Computed values

Crystal & System & Method & Remark & Result \\
\hline
buckled-dimer p(2×2) phase of the pristine Si(100) surface & etch step PF3(g) → F (on 1 Si) + PF2 (on 1 Si) (PF3 breaking its P-F bond), 1.18 nm² cell & r2SCAN+rVV10 & so low a frequency is only rough & ν$_{imag}$(TS) (lower bound) 109 cm^-1 \\
hydroxylated monoclinic ZrO2(-111), with 4.5 bridging OH per nm² & reaction Hf(NMe2)4 → Hf(NMe2)3* + NMe2* (Hf(NMe2)4 = tetrakis(dimethylamido)hafnium), 1.33 nm² cell & r2SCAN+rVV10 & - & lower bound on the magnitude of the imaginary vibrational frequency at the transition state 41 cm^-1 \\
α-cristobalite SiO2(101) with 4.9 single silanols per nm² & etch step (*CH2)SiF2(CH3) + HF(g) + NH3(g) → *CH3 + NH3(g) + SiF3(CH3)(g) (HF breaking the last Si-C back bond, with NH3 as the proton's relay), 1.63 nm² cell & r2SCAN+rVV10 & the saddle covers only a later part of the step & ν$_{imag}$(TS) (lower bound) 894 cm^-1 \\
(0001)-oriented β-Si$_{3}$N$_{4}$ capped with F and NH at respective areal densities of 6.0 and 6.0 per nm² & etch step (*N)2(*NH)SiF + HCl(g) → (*N)2SiClF···*NH2 (HCl adding across the Si-N back bond (to *NH)), 1.50 nm² cell & r2SCAN+rVV10 & so low a frequency is only rough & ν$_{imag}$(TS) (lower bound) 140 cm^-1 \\